First-principles data

## Cu1 In5 Sr1 (P2_1/m)
r2SCAN meta-GGA results
mass per unit volume: 6.97 g/cm3
energy relative to competing phases: 38 meV atom⁻¹
cohesive energy Ec: 2.80 eV per atom
DOS at the Fermi level: 0.34 per eV per atom

## As6 Ge3 S1 (C2/m)
r2SCAN+rVV10 results
mass per unit volume: 4.87 g/cm3
energy relative to competing phases: 22 meV atom⁻¹
cohesive energy Ec: 3.45 eV per atom

## Ca2SnI3 (P-3m1)
r2SCAN+rVV10 results
mass per unit volume: 4.23 g/cm3
energy relative to competing phases: 4 meV atom⁻¹
cohesive energy Ec: 3.57 eV per atom

## Al3 C2 N1 (P3m1)
r2SCAN meta-GGA results
mass per unit volume: 2.97 g/cm3
energy relative to competing phases: 94 meV atom⁻¹
cohesive energy Ec: 5.71 eV per atom
DOS at the Fermi level: 0.04 per eV per atom